DFT results

r²SCAN predicts that a (331) slab of IrSm₄Tl in F4̄3m has a surface energy of 1.09 J/m2. r2SCAN+U predicts that a (100) slab of ordered Ba₀.₅Sr₀.₅Ni₂V₂O₈ in I4̄c2 (remark: may be polar) has a surface energy of 1.15 J/m2.